Computed values

Experiment gives bulk SiO2 (phase not stated) a band gap of 9.0 eV (300 K). Within HSE06@PBE, the (010) silica surface (Cc, monoclinic) (t<sub>film</sub> = 8.8 Å) is found to have a calculated energy gap of 3.6 eV.